Simulation summary

| formula | space group | case | functional | remark | result |
|---|---|---|---|---|---|
| NH2/H-terminated AlN(10-10) (one NH2 on each surface Al, one H on each surface N) | - | band of the wag of NH2 bonded to Al and Hf (mixed with the twist of NH2 bonded to Al and Hf; one mode per cell) at the reacting site after the step N-H* + HfCl4 → N-HfCl3* + HCl, A_cell = 0.9 nm² | rev-vdW-DF2 | the product may have lower forms | harmonic vibrational frequency 865 cm^-1 |
| a single Ru adatom on W(110) under 3% of biaxial compression | - | - | transition-state theory on r2SCAN+rVV10 | not checked against measurements | k_hop per path along the easiest direction (T = 25 °C) 0.00078 s⁻¹; k_hop per path along the easiest direction (T = 100 °C) 0.99 s⁻¹; k_hop per path along the easiest direction (T = 250 °C) 3400 s⁻¹; k_hop per path along the easiest direction (T = 400 °C) 310000 s⁻¹ |
| 0.25 ML O(hcp)/Ru(0001)-(2×2) | - | C atom (bonded to 3 H and Si; C-Si 1.87 Å) of intact adsorbed SiMe3(NMe2), areal coverage of 0.99 per square nanometer | RPBE ΔSCF on r2SCAN+rVV10 geometries | not checked against measurements | shift in carbon 1s binding energy, after adding the work function of the surface without adsorbate, from that of C bonded to 3 H and one Si in N,N-dimethyltrimethylsilylamine vapour -0.85 eV |
| amorphous In-Ga-Zn oxide (In:Ga:Zn = 2:1:1) | - | Ga atom (bonded to 4 O; 2.97 Å from the defect) at an O vacancy holding one H (charge +1; as H on metal; the missing O was bonded to 1 In, 1 Ga and 1 Zn; nearest metals Zn at 1.7 Å, In at 2.1 Å, Ga at 2.5 Å, Ga at 3.0 Å and Zn at 3.6 Å) | HSE06 on r2SCAN geometries | such values missed their lab check; a learned potential made the glass; includes a lasting rearrangement of the glass | C_Q(⁷¹Ga) 31.3 MHz |
| slab model of the orthorhombic Pca21 ZrO2 (111) surface (free-standing, 2 cation layers) | - | c as the polar axis, uptake of 4 H2O per surface in a 46 Å² cell | one-shot HSE06 on r2SCAN+rVV10 orbitals and geometries | this method missed its lab check; some molecules are loosely bound and turn easily; sensitive to the arrangement of H; the k-mesh can miss a band edge | bulk-based ionization potential (IP) of the positive polar face 6.53 eV; bulk-referenced ionization potential of the negatively polarized surface 6.83 eV |
| gaseous Mo(C4H6)(CO)4 | - | name: (butadiene)tetracarbonylmolybdenum | ωB97M-V//ωB97X-D3(BJ) | not checked against measurements; far from the other functionals | adiabatic IP 7.16 eV |
| Ti(CH3CH(CH3)O)(CH3C(CH3)O) adsorbed on Si-terminated C49-TiSi2(021) (axes a < c < b) | - | - | rev-vdW-DF2 | this method missed its lab check; the surface itself rearranges | formation energy (reference phases: Ti(s), CH4(g), H2O(g), H2(g)) 0.32 eV |
| Si(100)-(2×1):Cl with one Cl on each dimer atom | - | etch step (*Ge)SiCl3 + Cl(g) → *Ge• + SiCl4(g) (Cl• breaking the last Si-Ge back bond, from the Si side; once the site has reacted with 2 Cl2; Ge in place of three of the site's Si neighbours), A = 1.18 nm² per surface cell | HSE06-D3(BJ)//r2SCAN+rVV10 with a ωB97M-V cluster correction | not checked against measurements; includes the strain of a crowded layer; other bonds change too; without the halogen atom's spin-orbit coupling | energy change of reaction, separated reactants to products after desorption -4.23 eV; reaction energy with products still adsorbed, relative to the separated reactants -4.62 eV |
| C DB (C3≡C•, central C on a top-layer Si site) near the SiO2/4H-SiC interface (polar faces, model 4) | - | 1.1 Å from the SiO2/4H-SiC(0001) Si-face interface (interface 1), on the 4H-SiC side | HISS | one site in one model; shallow levels aren't counted | stable charge state q at EF = EV (4H-SiC) 1 e; thermodynamically stable charge state with the Fermi level at the 4H-SiC CBM 0.00 e |
| wurtzite-structure AlN containing 16.7 at.% zinc and 16.7 at.% hafnium relative to total cations | - | (0001) layer biaxially strained by -3%, one Al32Zn8Hf8N48 quasirandom cell, no configurational averaging | PBEsol | not checked against measurements | longitudinal sound velocity v33^D 7.78 km s⁻¹ |
| cubic iridium | Fm-3m | kink in the [011]-oriented step on the (100) surface, from the unreconstructed (11 -2 1) vicinal surface, kink spacing 8.1 Å, terrace width 9.9 Å | LDA on rescaled PBEsol geometries | the same calculation in r2SCAN+rVV10 missed its lab check | energy cost of forming a single kink 315 meV; average thermal kink spacing estimated at 25 °C for non-interacting kinks 29000 nm; average thermal kink spacing estimated at 200 °C for non-interacting kinks 310 nm; average thermal kink spacing estimated at 400 °C for non-interacting kinks 31 nm |
| Ta(110)–Ir(111) contact (bcc Ta, fcc Ir) | - | stacking from bottom to top, 5:6 coincidence cell, strain ≤ 0.6%, close-packed rows rotated by 19° from one crystal to the next | PBEsol | the same calculation in r2SCAN missed its lab check; an idealized interface | work of adhesion between lower Ta and upper Ir 5.75 J/m^2 |
| short-circuited MoN(0001)/Ga0.67Sc0.33N(0001)/MoN(0001) capacitor with a wurtzite film and N-terminated electrodes | - | 8 cation planes thick, ordered alloy with zigzag chains of the rarer cation, NiAs-type MoN strained to fit the film, abrupt single-domain model, at the interface that the polarization points toward | r2SCAN+rVV10 | not checked against measurements; an electrode reconstructed | number of contacts from film Sc to electrode Mo, normalized by interface area 3.5 per nm²; shortest distance from a film scandium atom to an electrode molybdenum atom 2.98 Å; mean contact distance d(Sc_film–Mo_electrode) 2.98 Å |
| Si0.75Ge0.25(001)-(2×1) with H background coverage around the reaction site, fully strained to Si (−1.0%) | - | reaction Ge2H6(g) → GeH3* + GeH3* (dissociative adsorption; GeH3 goes to the Ge atom and GeH3 to the Si atom) at the two atoms of one dimer (bare Si and bare Ge), lateral cell area of 2.36 nm² | rev-vdW-DF2//r2SCAN+rVV10 | r2SCAN+rVV10 missed its lab check on barriers; one random arrangement of the alloy | transition-state energy relative to the adsorbed state 0.79 eV; transition state energy with respect to the isolated reactants 0.23 eV; effective energy barrier (largest climb from any state to any later state on the path) 0.79 eV |
| MgO | Fm-3m | recoiling Mg atom, bonded to 6 O, 184-atom cell at 0 K, kicked about 3° off [100], 3° from pointing at a bonded neighbour, on a line that passes 0.1 Å from the O atom 2.1 Å ahead, one trajectory after a recoil of 117 eV | r2SCAN | not checked against measurements | trajectory maximum of E_pot − E_pot(perfect crystal) 69.73 eV |
| SiCl4 on the clean (11-20) surface of 4H-polytype SiC | - | intact molecule, surface coverage 0.93 nm^-2 | RPA+rSE@PBEsol//r2SCAN+rVV10 | not checked against measurements; at best metastable, as a reacted form is lower in r2SCAN+rVV10 | Ead (negative values indicate attraction to the surface) -0.59 eV |